Simulation summary

Calculations on CuNdSe2 (space group P21/c, monoclinic) with r2SCAN (remark: 4f moments left out) yield a net spin moment of 0.00 μB/atom. Calculations on MgMnO2 (space group C2/c, monoclinic) with r²SCAN+U yield a net spin moment of 0.00 μB/atom.